Crystal  Symmetry  Theory  E_f [eV per atom]
In2 Ni3 O8 Sb1  R-3m  DFT (r2SCAN)  -1.40
Cu12 Pd3 Si4  I-43d  DFT (r2SCAN)  -0.15
ilmenite-type LiAsO3  R-3  r2SCAN+U  -1.80
La4Ru2Cl  R-3m  r2SCAN+rVV10  -0.76
Ca1 O1 Se1 Zn1  R3m  rev-vdW-DF2  -1.89
Al16 Ba8 O31  P312  DFT (r2SCAN)  -3.27
Ge1 Pd1 S3  C2/m  rev-vdW-DF2  -0.38
Al2 Be1 Se4  Pnma  r2SCAN+rVV10  -0.94